Computed values

With r²SCAN+rVV10, we obtain for SrPb4Te5 (I4/mmm) a bulk modulus of 43 GPa.